Simulation summary

According to ωB97M-V//ωB97X-D3(BJ), the gas-phase reaction Ru(chd)(CO)2 + Si(NH2)(OSiH3)3 → RuH(NHSi(OSiH3)3)(chd)(CO)2 (second reactant: a molecular model of an amino group on oxide; surface modeled: silicon oxynitride; chd: 1,3-cyclohexadiene) (remark: not checked against measurements; the pair has a much lower bound form, so the molecule may stay on the site instead; a species has a lower, rearranged form; the path may end in a higher isomer of the product) has a reaction enthalpy at 298 K of -10.7 kJ/mol, a Gibbs energy of reaction at 100 °C and 1 bar of 72.3 kJ/mol, a Gibbs energy of reaction at 200 °C and 1 bar of 95.2 kJ/mol, a Gibbs energy of reaction at 300 °C and 1 bar of 117.9 kJ/mol and a Gibbs energy of reaction at 400 °C and 1 bar of 140.6 kJ/mol.
At the a collision-limit estimate on ωB97M(2)//PBE0-D3(BJ) with Lindemann falloff level, the gas-phase reaction Al(hfac)Cl2 → AlCl2 + hfac (hfac: hexafluoroacetylacetonate) (remark: not checked against measurements) shows a log10 of an upper bound on the rate constant in s⁻¹ (300 °C, in 100 Pa of N2) of -30.9.
At the HSE06 on r2SCAN geometries level, an O atom (bonded to 2 Ga and 1 Zn; 2.91 Å from the defect) at interstitial H (charge +1; as a hydroxyl; nearest metals Zn at 2.3 Å, Zn at 2.5 Å, In at 2.7 Å, Ga at 2.9 Å and Ga at 3.0 Å) in amorphous indium gallium zinc oxide with an atomic ratio of In:Ga:Zn = 2:2:1 (remark: such values missed their lab check; a learned potential made the glass; includes a lasting rearrangement of the glass) shows a quadrupole coupling C_Q of ¹⁷O of 5.97 MHz.
According to collision-limit rate theory on CCSD(T)//ωB97X-D3(BJ), the protolytic ligand substitution of AlCl₃(g) with (CH₃)₂NNH₂(g) that produces Al(CH₃N(CH₃)NH)Cl₂(g) and releases HCl(g) (remark: the same calculation in ωB97M-V missed its lab check on rates; no saddle was found, and the real rate may be far lower; the pair may be trapped as a complex) has a log10 of an upper bound on the rate constant in cm³ molecule⁻¹ s⁻¹ (100 °C, high-pressure limit) of -14.0, a log10 of an upper bound on the rate constant in cm³ molecule⁻¹ s⁻¹ (200 °C, high-pressure limit) of -13.3, a log10 of an upper bound on the rate constant in cm³ molecule⁻¹ s⁻¹ (300 °C, high-pressure limit) of -12.7 and a log10 of an upper bound on the rate constant in cm³ molecule⁻¹ s⁻¹ (400 °C, high-pressure limit) of -12.3.
At the DD-RSH-CAM level, interstitial Co in α-alumina (remark: this charge state isn't settled) shows a distance from the Co atom to its nearest neighbour, O (charge +3) of 1.86 Å, a distance from the Co atom to its nearest neighbour, O (charge +2) of 1.98 Å, a distance from the Co atom to its nearest neighbour, O (charge +1) of 2.03 Å and a distance from the Co atom to its nearest neighbour, O (charge -2) of 2.01 Å.
At the RPBE level, a Si dangling bond (backed by three Si) near the interface of Al2O3 on Si(001) (0.9 Å into the Si from interface 1, the upper (001) face of Si against Al2O3, total charge 0, reaction: Si• + HF → Si-F + H) (remark: one path at one site in one model; the start was held apart, and is no minimum; the released atom ends up bonded, not free; the path dips below its start; not checked against measurements) shows an energy of the initial state relative to the neutral dangling bond alone and HF in the gas of 0.22 eV.
At the a mean-field microkinetic model on optB88-vdW//rev-vdW-DF2 (worse than guessing on published processes) level, thermal ALD of Ir on Ir(111) from Ir(C2H4)2Cp, then CH3CH2I, then H2 (doses: 10 Pa for 2 s then 100 Pa for 10 s then 100 Pa for 10 s, with 5 s purges) (remark: this model missed its lab check; the model has no sink for the precursor's carbon, so any that stays limits growth; no growth of Ir, with solid C favoured; that may be false, as this functional puts deposition too far uphill; not yet steady) shows a net Ir growth per cycle (200 °C) of 0.016 atoms/nm².
According to PBEsol with a finer k-mesh on r2SCAN+rVV10 geometries, a shorted FeCAP made of (001)-oriented Pca21 Hf₀.₅Zr₀.₅O₂ and (111)-oriented, titanium-terminated TiN electrodes (8 cation planes thick, ordered alloy, rock-salt TiN strained to fit the film, abrupt single-domain model, polarization counted from cubic fluorite, with 1/2 F added for each outermost cation at its top interface, polarized toward the top interface) (remark: not checked against measurements; the reference film became distorted at an interface; includes any change in the interface's reconstruction) has an energy change from the stoichiometric interface (relative to F2 at 0 K, uncorrected) of -4.57 eV per F added.
At the optB88-vdW//r2SCAN+rVV10 level, the reaction MoO2Cl2 → MoO2Cl* + Cl* at a full inhibitor layer of 3-hexyne (bound by hexyne + H* → C6H11*; 2.5 per nm²) on a-HfO₂ slab with 6.7 surface OH per nm² (1.19 nm² cell) (remark: not checked against measurements; from a constrained structure, not a true saddle; one patch of a glass that a learned potential made; the true top may be higher) shows a transition-state energy (relative to the separated reactants) of -0.45 eV and a shift of the transition-state energy by the inhibitor (inhibited less uninhibited surface, each at its best site) of 1.07 eV.
According to LAK on r2SCAN geometries, an In atom (bonded to 5 O; 3.15 Å from the defect) at an O vacancy holding two H (charge 0; as two H on metals; the missing O was bonded to 2 In, 1 Ga and 1 Zn; nearest metals Zn at 2.0 Å, Ga at 2.4 Å, In at 2.5 Å, In at 2.5 Å and Ga at 3.3 Å) in amorphous InGaZnO4 of low density (4.75 g/cm³) (remark: such values missed their lab check, which had only other elements; a learned potential made the glass; the sign means little, as η is near 1) has a quadrupole coupling C_Q of ¹¹⁵In of -75 MHz.
At the PBE0-D3(BJ)//ωB97X-D3(BJ) level, the gas-phase dissociative electron attachment e⁻ + CoMe(CO)2 → Co(CO)2 + CH3⁻ (remark: not checked against measurements; the double hybrid and the other functionals disagree) shows a thermochemical threshold energy at 0 K of 2.00 eV.
According to r2SCAN+rVV10, a trivalent silicon defect (neighbors: 2 Ge + 1 O) near the interface of Si-lattice-matched strained Si₀.₇₅Ge₀.₂₅(001) with a HfO₂-on-SiO₂ dielectric (0.4 Å into the Si0.75Ge0.25 from interface 4, the lower (001) face of Si0.75Ge0.25 against SiO2, total charge 0, reaction: among the atoms of Si• + H2S, a step that breaks Hf-S and forms Si-S and Hf-H) (remark: one path at one site in one model; a more direct path may be much lower; not checked against measurements) has a forward barrier of 0.62 eV and a reverse barrier of 0.17 eV.
At the LAK + Boltzmann transport with a constant mean free path level, Y₅Ir₂ (C2/c, No. 15) (r2SCAN structure, axes b < c < a) (remark: not checked against measurements) shows a transverse orbital magnetoresistance Δρ/ρ (averaged over three axes, with field times mean free path at 100 T nm) of 5.1 %, a transverse orbital magnetoresistance Δρ/ρ (averaged over three axes, with field times mean free path at 1000 T nm) of 110 %, a longitudinal orbital magnetoresistance Δρ/ρ (averaged over three axes, with field times mean free path at 100 T nm) of 2.5 % and a longitudinal orbital magnetoresistance Δρ/ρ (averaged over three axes, with field times mean free path at 1000 T nm) of 38 %.
According to rev-vdW-DF2, the reaction CHCHO* → C2H2* + O* on Cu(111) has a C-O distance in the transition state (breaking bond) of 1.95 Å, a magnitude of the transition state's imaginary frequency (rigid slab) of 430 cm-1, a net Bader charge on the adsorbate in the transition state of -1.08 e and a zero-point correction to the forward barrier of -0.08 eV.
According to r2SCAN+rVV10, polar orthorhombic (Pca21) Hf₀.₂₅Zr₀.₇₅O₂ with Sc on 6.25% of the cation sites and compensating vacancies on 1.56% of the O sites (stress-free, one quasi-random Zr23Hf7Sc2O63 cell, single domain, axis 1 the long one and 3 along the polarization as counted from fluorite) (remark: not checked against measurements) has an elastic constant C44 of 83 GPa, an elastic constant C55 of 84 GPa and an elastic constant C66 of 118 GPa.
At the r2SCAN+rVV10 level, the reaction O-H* + GeH4 → O-GeH3* + H2 on amorphous SiO2 with 4.1 OH per nm² (1.45 nm² cell) (remark: this method missed its lab check on barriers; one patch of a glass that a learned potential made; the adsorbed and transition states count from slightly different forms of the surface; the slab has a lower form) shows an activation barrier (from the adsorbed state) of 1.71 eV.
At the BEEF-vdW on rescaled rev-vdW-DF2 geometries level, substitutional Ti on one Si site 4.4 Å below the Si-terminated C54-TiSi₂(111) surface (axes a < b < c) (remark: the same calculation in rev-vdW-DF2 missed its lab check on pure metals; the clean surface is partly reconstructed) shows a substitution energy (Ti taken from solid Ti, Si returned to solid Si) of 0.80 eV.
At the HSE06 on r2SCAN+rVV10 geometries level, perovskite-structured SrZrO₃ ((111) film at 0% biaxial strain, space group Pnma) (remark: not checked against measurements) shows a computed band gap of 5.35 eV.
At the RPBE on rescaled r2SCAN geometries level, a free-standing wire, 0.46 nm across and running along [110], of cobalt disilicide (Fm3̄m, No. 225) (5 atoms per repeat, as Co2Si3) (remark: functionals differ widely on its moments) shows a largest atomic magnetic moment of 0.33 μB, a lowest atomic magnetic moment (negative if opposed to the largest) of -0.09 μB and a net sum of the atomic magnetic moments (per 5-atom cell) of 0.23 μB.
At the scalar-relativistic LDA level, an isolated pair of neutral P and Zr atoms (lowest electronic state found, relative to the separate atoms) (remark: not checked against measurements) shows an interaction energy (0.5 Å apart) of 1156.3 eV, an interaction energy (0.6 Å apart) of 652.3 eV, an interaction energy (0.7 Å apart) of 401.7 eV, an interaction energy (0.8 Å apart) of 261.3 eV, an interaction energy (0.9 Å apart) of 170.6 eV and an interaction energy (1 Å apart) of 110.0 eV.
At the ωB97M-V//r2SCAN+rVV10 level, the etch step (*Ge)2(*SiH)GeH + HCl(g) → (*Ge)2GeHCl + *SiH2 (HCl breaking the Ge-Si dimer bond) on H-terminated Si₀.₅Ge₀.₅(100)-(2×1) surface with one H per dimer atom (1.22 nm² cell) (remark: not checked against measurements; one random arrangement of the alloy) shows an adsorption energy before reaction (negative if bound) of -0.16 eV and a reaction energy (from the separated reactants to the product) of -0.75 eV.
According to r2SCAN+rVV10, a free-standing (010) nanosheet of β-Ga₂O₃ (C2/m) containing 3 layers of cations (indexed on a 12.2 × 3.0 × 5.8 Å cell, bare) (remark: not checked against measurements; the film left that phase as it relaxed, and what it became depends on the search) has a mean bond length in cation layer 1 (counted from the surface, mean of both faces) of 1.867 Å and a mean bond length in cation layer 2 (counted from the surface, mean of both faces) of 1.912 Å.
At the HSE06 + Boltzmann transport with a constant mean free path level, zirconium diantimonide (Pnnm, No. 58) (r2SCAN structure, axes c < a < b) (remark: the same calculation in r2SCAN missed its lab check; the mean Hall coefficient's sign depends on the scattering that is assumed; so anisotropic that a polycrystal's value can lie far from the mean) shows an ordinary weak-field Hall coefficient at 295 K (negative if electron-like) (field along a) of 43.7 ×10⁻¹⁰ m³/C, an ordinary weak-field Hall coefficient at 295 K (negative if electron-like) (field along b) of 27.4 ×10⁻¹⁰ m³/C, an ordinary weak-field Hall coefficient at 295 K (negative if electron-like) (field along c) of -42.7 ×10⁻¹⁰ m³/C and an ordinary weak-field Hall coefficient at 295 K (negative if electron-like) (averaged over directions) of 9.50 ×10⁻¹⁰ m³/C.
According to PBEsol, Al-doped rutile TiO₂ with 2 Al replacing Ti and 1 O vacancy per 16 formula units (lowest arrangement found, (101) film strained 50% of the way to the lattice of IrO2, space group P1, the ideal rutile cell's axes) (remark: the same calculation in r2SCAN+rVV10 missed its lab check; the rutile cell can't hold a distortion that may lower it; functionals give different space groups; for one orientation of the dopants; the cell is polar, so this may be a frozen ferroelectric's response; r2SCAN+rVV10 missed a lab check of how strain shifts anatase's soft mode; undoped rutile TiO2 comes out much too soft) has a soft-mode frequency along a of 74 cm-1, a soft-mode frequency along b of 74 cm-1, a soft-mode frequency along c of 58 cm-1, a soft-mode share of the ionic permittivity along a of 0.41, a soft-mode share of the ionic permittivity along b of 0.36 and a soft-mode share of the ionic permittivity along c of 0.69.